Computed values

VGaS₂ (R3̄m) by PET-OMAD-S (machine-learned potential) => lowest q = 0 optical phonon frequency ν_opt (minus sign if imaginary) -38.81 cm⁻¹
Y₂ScNi₉ (R3̄m) by SevenNet-0 (machine-learned potential) => lowest q = 0 optical phonon frequency ν_opt (minus sign if imaginary) 87.22 cm⁻¹
Ir₄SiGe (Pmn2₁) by DFT (PBEsol) => lowest q = 0 optical phonon frequency ν_opt (minus sign if imaginary) 85.24 cm⁻¹
C₁₂H₁₆NiO₂S₈ (P1̄), at 2 GPa by HSE06+D3(BJ) => lowest q = 0 optical phonon frequency ν_opt (minus sign if imaginary) 60.33 cm⁻¹
U₂PtC₂ (I4/mmm) by DFT (PBEsol) => lowest q = 0 optical phonon frequency ν_opt (minus sign if imaginary) 98.34 cm⁻¹
KSc2Cl6 (P-31m) by PET-OMat-S (machine-learned potential) => lowest q = 0 optical phonon frequency ν_opt (minus sign if imaginary) -73.39 cm⁻¹
Fe₂NiSi (P4/mmm) by PET-OMat-S (machine-learned potential) => lowest q = 0 optical phonon frequency ν_opt (minus sign if imaginary) 148.5 cm⁻¹
PtSc₂SnO₆ (R3) by MACE-MPA-0 (machine-learned potential) => lowest q = 0 optical phonon frequency ν_opt (minus sign if imaginary) 29.29 cm⁻¹
MgMn₂Hg₂Te₅ (Cm) by PET-OMat-S (machine-learned potential) => lowest q = 0 optical phonon frequency ν_opt (minus sign if imaginary) 22.25 cm⁻¹
TaZr₄W₅ (P4/mmm) by HSE06 hybrid DFT => lowest q = 0 optical phonon frequency ν_opt (minus sign if imaginary) 32.47 cm⁻¹
Ba₂AlPbS₆ (P4/mmm) by MACE-MPA-0 (machine-learned potential) => lowest q = 0 optical phonon frequency ν_opt (minus sign if imaginary) -84.13 cm⁻¹
Cd3HgS3Se (Amm2) by r2SCAN meta-GGA => lowest q = 0 optical phonon frequency ν_opt (minus sign if imaginary) 25.32 cm⁻¹